DFT-PBEsol predicts that the Sb-H pair (Sb_Ge–H_i) in diamond-cubic Ge (at the measured lattice, charge 0, C3v symmetry) (remark: the cell may be too small) has a H–Ge bond length at the defect (64-site supercell, single k-point) of 1.625 angstrom.